Computed values

As vacancy near the interface of Al2O3 on an As-terminated GaAs(001) surface, 6.5 Å into the GaAs from interface 1, the upper As-terminated (001) face of GaAs against Al2O3, at a site bonded to 4 Ga by TASK (remark: one site in one model; shallow levels aren't counted; the defect moves or rebonds away from this site) => charge state with minimum formation energy at the GaAs VBM 1 e, lowest-energy charge state with the Fermi level at the GaAs CBM -3 e